First-principles data

1. reaction TaO(OH)3(g) + e⁻ → TaO(OH)2(g) + OH⁺(g) + 2e⁻: ωB97M-V//ωB97X-D3(BJ) (remark: not checked against measurements) thermochemical threshold energy at 0 K 18.47 eV
2. the gas-phase reaction Si(nPr)(OMe)3 + NH3 → Si(nPr)(NH2)(OMe)2 + MeOH: CCSD(T)//PBE0-D3(BJ) (remark: not checked against measurements) reaction enthalpy at 298 K 49.9 kJ/mol
3. amorphous InGaZnO4 (quenching rate = 270 K/ps) with one O atom replaced by F, nearest neighbors of the original O atom: Ga (1.90 Å), Zn (1.98 Å), Zn (2.05 Å), In (2.19 Å), EF = EC, vs. ½F2 and ½O2: HSE06 (relaxed in HSE06) (remark: a learned potential made the glass; not checked against measurements; one site in one model; includes a lasting rearrangement of the glass) formation energy (charge -1) 0.59 eV
4. α-cristobalite SiO2 cut along the (101) plane and hydroxylated to 4.9 Q³ Si–OH groups per nm², etch step (*CH2)(*O)2SiF + HF(g) + H2O(g) → (*CH2)(*O)SiF2 + *OH + H2O(g) (HF breaking the Si-O back bond, with H2O as the proton's relay; CH2 in place of one of the site's O neighbours), cell area 1.63 nm²: RPBE//r2SCAN+rVV10 (remark: r2SCAN+rVV10 missed its lab check on barriers) activation barrier (from the adsorbed state) 1.87 eV, transition-state energy (relative to the separated reactants) 1.08 eV, reverse barrier (from the adsorbed products) 0.65 eV
5. V_O near the a-HfO2/a-InGa3Zn2O8 interface, 2.0 Å into the amorphous HfO2 from interface 2, total charge +2, reaction: H in the O vacancy + H on a nearby anion → the vacancy + H2: HSE (remark: one path at one site in one model; not checked against measurements) reverse barrier 0.09 eV
6. an O vacancy near the interface of SiO2 on Si0.75Ge0.25(110) strained to Si, 5.5 Å into the amorphous SiO2 from interface 2, at a site bonded to 2 Si: TASK (remark: one site in one model; shallow levels aren't counted) stable charge across the gap of Si0.75Ge0.25 0.00 e
7. gas-phase abstraction Mo(PhEt)2 + H → Mo(cyclo[C(CHCH3)CHCHCHCHCH])(PhEt) + H2, PhEt: ethylbenzene: ωB97X-D3(BJ) reaction entropy at 298 K and 1 bar 33.8 J/(mol K), zero-point contribution to the reaction enthalpy -10.1 kJ/mol
8. amorphous HfO2 with 6.7 OH per nm², reaction O-H* + Hf(MeCp)2Me(OMe) → O-Hf(MeCp)2(OMe)* + CH4 (Hf(MeCp)2Me(OMe) = methoxo(methyl)bis(methylcyclopentadienyl)hafnium) at a full inhibitor layer of bis(dimethylamino)dimethylsilane (bound by SiMe2(NMe2)2 + H* → SiC4H12N* + C2H7N; 1.7 per nm²), 1.19 nm² cell, gas at 10 Pa: transition-state theory on optB88-vdW//r2SCAN+rVV10 (remark: not checked against measurements; a surface atom is drawn up, over an unknown barrier; an unconfirmed saddle; one patch of a glass that a learned potential made; the separated products may be too high; with estimated vibrations) log10 of the net rate per site in s⁻¹, ignoring competing reactions (150 °C) -17.9, log10 of the net rate per site in s⁻¹, ignoring competing reactions (250 °C) -15.4, log10 of the net rate per site in s⁻¹, ignoring competing reactions (350 °C) -13.7
9. gaseous RhH2F⁺, quartet, rearranged, cation of: fluorodihydridorhodium: ωB97X-D3(BJ) (remark: a ground state's spin is unsure) Hirshfeld charge on the Rh atom 0.98 e, Hirshfeld charge on each H atom 0.09 e, Hirshfeld charge on the F atom -0.17 e, Hirshfeld spin population on the Rh atom 2.52, Hirshfeld spin population on each H atom 0.03, Hirshfeld spin population on the F atom 0.42
10. TiB2 (space group P6/mmm), vacancy-mediated migration of Al, replacing titanium, with a titanium-site vacancy as its partner: r²SCAN (remark: this method missed its lab check; may not be converged with the cell's size) activation energy of diffusion at a fixed vacancy concentration 5.57 eV
11. bare Mo(110), reaction Mo(MeCp)(CO)2(NO) → O* + C8H7MoNO2* (Mo(MeCp)(CO)2(NO) = dicarbonyl(methylcyclopentadienyl)(nitrosyl)molybdenum) at a full inhibitor layer of acetic acid (bound by AcOH → C2H3O* + O* + ½ H2; 3.9 per nm²), 1.54 nm² cell, gas at 10 Pa: transition-state theory on r2SCAN+rVV10 (remark: not checked against measurements; from a constrained structure, not a true saddle; with estimated vibrations) log10 of the net rate per site in s⁻¹, ignoring competing reactions (150 °C) 4.2, log10 of the net rate per site in s⁻¹, ignoring competing reactions (250 °C) 4.2, log10 of the net rate per site in s⁻¹, ignoring competing reactions (350 °C) 4.1
12. In-Ga-Zn oxide (amorphous, 1:2:1 metal atomic ratio), In atom (neighbours O at 2.13, 2.14, 2.17, 2.22 and 2.24 Å; nearest metal Zn at 3.18 Å; 2.02 Å from the defect) at an O vacancy (charge +2; the missing O was bonded to 2 In and 1 Ga; nearest metals Ga at 2.0 Å, In at 2.0 Å, In at 2.9 Å, In at 3.4 Å and Ga at 3.5 Å): HSE06 ΔSCF on r2SCAN geometries (remark: not checked against measurements; a learned potential made the glass; includes a lasting rearrangement of the glass; without the cell's charged background, about 0.2 eV higher per unit of positive charge) core-level In 3d binding-energy shift (relative to its element's mean in the defect-free film) 0.84 eV
13. the gas-phase dissociative electron attachment e⁻ + MoF5 → MoF4 + F⁻: CCSD(T)//ωB97X-D3(BJ) (remark: not checked against measurements; some of this molecule's thresholds have a large triples correction) thermochemical threshold energy at 0 K 0.67 eV
14. regular O atom near the interface of HfO2/SiO2 on Si(001), 1.3 Å into the amorphous SiO2 from interface 1, the upper (001) face of Si against SiO2, total charge +1, reaction: H in a bond of the channel → H on the interface's O: r²SCAN (remark: one path at one site in one model; the reactants have a lower arrangement; only H's modes are counted; not checked against measurements) zero-point correction to the forward barrier (with hydrogen) -0.082 eV, zero-point correction to the forward barrier (with deuterium) -0.058 eV, zero-point correction to the reverse barrier (with hydrogen) -0.188 eV, zero-point correction to the reverse barrier (with deuterium) -0.133 eV, zero-point correction to the reaction energy (with hydrogen) 0.106 eV, zero-point correction to the reaction energy (with deuterium) 0.075 eV
15. amorphous InGaO_x (In/Ga = 1/1), In atom (neighbours O at 2.08, 2.13, 2.14, 2.17, 2.23 and 2.27 Å; nearest metal Ga at 2.98 Å; 3.66 Å from the defect) at an O vacancy (charge +2; the missing O was bonded to 2 In and 1 Ga; nearest metals In at 2.1 Å, In at 2.4 Å, Ga at 2.6 Å, Ga at 3.6 Å and In at 3.7 Å): HSE06 ΔSCF on r2SCAN geometries (remark: not checked against measurements; a learned potential made the glass; includes a lasting rearrangement of the glass; without the cell's charged background, about 0.2 eV higher per unit of positive charge) core-level In 3d binding-energy shift (relative to its element's mean in the defect-free film) -0.68 eV
16. isolated neutral Sc–Rb diatomic system, head-on impact, CM-frame energies, lowest electronic state obtained: scalar-relativistic r2SCAN (remark: not checked against measurements) distance of closest approach (at 1 eV) 2.355 Å, distance of closest approach (at 3 eV) 2.063 Å, distance of closest approach (at 10 eV) 1.723 Å, distance of closest approach (at 30 eV) 1.411 Å, distance of closest approach (at 100 eV) 1.080 Å, distance of closest approach (at 300 eV) 0.814 Å
17. In-Ga-Zn oxide (amorphous, 4:2:3 metal atomic ratio), Zn atom (bonded to 4 O; 3.86 Å from the defect) at an O vacancy (charge +2; the missing O was bonded to 2 In and 2 Zn; nearest metals In at 2.2 Å, Zn at 2.3 Å, Zn at 2.4 Å, In at 2.5 Å and In at 3.4 Å): LAK on r2SCAN geometries (remark: such values missed their lab check; a learned potential made the glass) quadrupole coupling C_Q of ⁶⁷Zn -19.8 MHz
18. bare ruthenium(0001), (1-ethyl-1,4-cyclohexadiene)(ethylbenzene)ruthenium adsorbed, surface cell area 1.01 nm²: r2SCAN+rVV10 (remark: crowded by its periodic images; the adsorbed molecule has a nearly broken bond) shortest distance from the molecule's Ru to the surface's Ru 2.38 Å, shortest distance from the molecule's C to the surface's Ru 2.14 Å, elongation of the molecule's most stretched Ru-C bond on adsorption 91 %, net Bader charge of the adsorbed molecule -0.54 e
19. Cl substituting for Si at the metastable form of the coincidence interface of tetragonal MoSi2(110) with O-terminated α-quartz SiO2(0001), one impurity atom per 1.59 nm², near-coincidence match of 9:7 surface cells, in-plane rotation 19°, misfit accommodated by straining SiO2 4.4% and 4%: r²SCAN (remark: this method missed its lab check; an idealized interface, with no sites tried inside the SiO2; the partner has distorted; the clean interface may be only metastable; the host has moments that may be an artifact; the conductor would break within itself first; the fracture surfaces are metastable; the bare oxygen-rich face may have a lower form) Rice-Wang change in the work of separation per solute atom (negative if embrittling) (solute on the MoSi2 fracture surface) -2.30 eV, change in the work of separation per area (solute on the MoSi2 fracture surface) -0.23 J/m²
20. TiSi2 (space group Fddd), interstitial B, B2H6 and H2 partial pressures of 1 bar each, compound formation neglected: PBEsol on rescaled r2SCAN geometries (remark: not checked against measurements; beyond the dilute limit, so only a formal value) log10 of the solubility in B atoms per host atom (100 °C) -1.5, log10 of the solubility in B atoms per host atom (400 °C) 1.4, log10 of the solubility in B atoms per host atom (800 °C) 2.8
21. w-AlN, O–H complex (O_N–H_i), charge +1, spin 1/2, about Cs symmetry, nucleus: Al with 4 N at 1.88 to 1.90 Å, 4.01 Å from the atom with the most spin: DD-PBE0 on HSE06 geometries (remark: this charge is never the stable one) quadrupole coupling eQVzz/h of ²⁷Al 1.93 MHz, net spin on the atom (in its Voronoi cell) 0.009 electrons
22. BN (space group F-43m), P on B's site, neutral, 1e20 defects/cm³, 300 K, relaxation-time approximation: PBEsol (partly with r2SCAN force constants) + T-matrix and Boltzmann transport (remark: the same calculation in r2SCAN missed its lab check; from a small supercell, whose images affect the defect strongly) phonon frequency (below which 50% of the heat is carried) 5.9 THz, phonon mean free path (below which 50% of the heat is carried) 390 nm
23. AlSb (space group F-43m), coherent twin boundary on (111), a rotation twin, under 2% compressive biaxial strain in the plane, repeated every 36 Å: r²SCAN (remark: not checked against measurements) calculated band gap without the fault 1.313 eV
24. CH3O* → HCHO* + H* on the Si-terminated Mo3Si(110) surface: rev-vdW-DF2 C-H distance in the transition state (breaking bond) 1.83 Å, magnitude of the transition state's imaginary frequency (rigid slab) 591 cm-1, net Bader charge on the adsorbate in the transition state -1.24 e, zero-point correction to the forward barrier -0.19 eV